The ligand transfer F* + HCl → Cl* + HF, which hands Cl to a top Al atom (originally bonded to 5 F) on α-AlF<sub>3</sub>(01-12) (CN = 5 site) (A = 1.92 nm² per surface cell) was studied in ωB97M-V//r2SCAN+rVV10 (remark: r2SCAN+rVV10 missed its lab check on barriers; no saddle was found; the ligand ends on another atom), where its activation energy E<sub>a</sub>, referenced to the adsorbed state equals 1.27 eV.
A substitutional Ni impurity at the La site (NiLa) in hexagonal La<sub>2</sub>O<sub>3</sub> (overall spin moment 5 μB when the defect charge is +2, 4 μB when it is +1) was studied in DFT-HSE06 (remark: the same atoms are lower as another defect; the spin is unsure; one vibration describes it poorly; from an extrapolated curve; such values missed their lab check), where its S (q = +2, from the q = +1 geometry) equals 52.
Within optB88-vdW//rev-vdW-DF2, the reaction HI* → H* + I* on Ni-terminated δ-Ni2Si(100) (axes b < a < c) precovered with 6.7 I per nm² (lateral cell area: 1.05 nm²) (remark: not checked against measurements) is found to have a reaction energy E<sub>rxn</sub>, non-interacting separate adsorbates of -0.53 eV.
a Si dangling bond (backed by two Ge and one Si) near the interface of HfO2/SiO2 on Si0.75Ge0.25(001) strained to Si (0.6 Å into the Si0.75Ge0.25 from interface 4, the lower (001) face of Si0.75Ge0.25 against SiO2, total charge 0, reaction: Si-H + H2O → Si-OH + H2) was studied in RPBE (remark: one path at one site in one model; not checked against measurements), where its forward activation energy equals 1.51 eV, its reverse reaction barrier equals 1.54 eV and its energy change of the reaction (products minus reactants) equals -0.03 eV.
Within r2SCAN+rVV10, CO on clean F-43m ZnS(110) (molecular adsorbate, areal density 0.82 nm⁻²) is found to have a sum of the net atomic Bader charges over the adsorbate of 0.03 e and an adsorption-induced vacuum level shift of -0.29 eV.
An O atom (bonded to 1 In, 1 Ga and 1 Zn; 2.03 Å from the defect) at interstitial H (charge +1; as a hydroxyl; nearest metals Zn at 2.3 Å, Zn at 2.6 Å, In at 2.7 Å, Ga at 2.7 Å and Zn at 2.7 Å) in melt-quenched amorphous InGaZnO<sub>4</sub> (quench rate 270 K/ps) was studied in DFT-r2SCAN (remark: such values missed their lab check; a learned potential made the glass), where its oxygen-17 quadrupolar coupling C_Q equals 5.55 MHz and its η<sub>Q</sub> equals 0.24.
Within LAK ΔSCF on r2SCAN geometries, an O atom (neighbours Ga at 1.89 Å (which has 5 O), Ga at 1.91 Å (5 O), Zn at 2.09 Å (4 O), Zn at 2.32 Å (5 O); 3.71 Å from the defect) at an O vacancy (charge +2; the missing O was bonded to 1 Ga and 3 Zn; nearest metals Ga at 2.1 Å, Zn at 2.7 Å, Zn at 2.8 Å, Zn at 2.9 Å and Ga at 3.2 Å) in amorphous Ga-Zn oxide (Ga:Zn = 1:1) (remark: not checked against measurements; a learned potential made the glass; includes a lasting rearrangement of the glass; without the cell's charged background, about 0.2 eV higher per unit of positive charge) is found to have a ΔE<sub>B</sub>(O 1s) with respect to the pristine-film O average of 0.00 eV.
Within LAK on r2SCAN geometries, an In atom (bonded to 5 O; to 6 O without the defect; 3.35 Å from the defect) at interstitial H (charge +1; as a hydroxyl; nearest metals In at 2.6 Å, In at 2.6 Å, In at 2.8 Å, Ga at 2.8 Å and Ga at 3.0 Å) in amorphous In-Ga-O with In:Ga = 2:1 (remark: such values missed their lab check, which had only other elements; a learned potential made the glass; the sign means little, as η is near 1) is found to have a C_Q (e²qQ/h) of ¹¹⁵In of 158 MHz.
cubic diamond (Fd-3m) with 0.781% substitution of C by Si (dopant density 1.4×10²¹ cm⁻³) (periodically repeated neutral dopants, lattice constants fixed at the undoped r2SCAN values, no SOC) was studied in HSE06 on r2SCAN geometries (remark: not checked against measurements), where its shift with doping of the lowest-lying state of the split conduction band minimum (CBM) equals -0.069 eV, its CB-edge spectral weight in the lowest split level equals 49 %, its doping-induced energy shift of the second level from the bottom of the split CB edge manifold equals 0.008 eV and its spectral weight of the second-lowest level of the split conduction band edge equals 49 %.
Random substitution of copper by gallium in Cu (Fm-3m, no. 225) (12.0 defects per 100 lattice sites) was studied in r2SCAN on PBEsol geometries, where its density of states at the Fermi level equals 0.28 states/(eV atom).
(CH<sub>3</sub>)<sub>3</sub>CNH<sub>2</sub>* + O* → CH<sub>3</sub>C(CH<sub>2</sub>)(CH<sub>3</sub>)NH<sub>2</sub>* + OH* over Ru(0001) at an O precoverage of 9.8 per nm² (lateral cell area: 1.02 nm²) was studied in r2SCAN+rVV10//rev-vdW-DF2 (remark: the same calculation in rev-vdW-DF2 missed its lab check on clean surfaces' barriers), where its E<sub>a</sub> relative to separately adsorbed reactants equals 1.65 eV and its TS energy shift, covered minus clean surface, gas-referenced equals 0.83 eV.
Within PBEsol ΔSCF on r2SCAN+rVV10 geometries, an O atom (in C2H6AlO; bonded to C and Al; accepting an H bond from O) of the adsorbed product of the step O-AlMe2* + N2O → O-AlMe(OMe)* + N2 (earlier: AlMe3 monomer binds at O-H and loses Me as CH4) on α-cristobalite SiO2(101) with 4.9 single silanols per nm² (coverage 0.61 per nm²) (remark: not checked against measurements; the product may have lower forms) is found to have a ΔBE(O 1s) vs. O bonded to N in N<sub>2</sub>O(g) of -4.52 eV.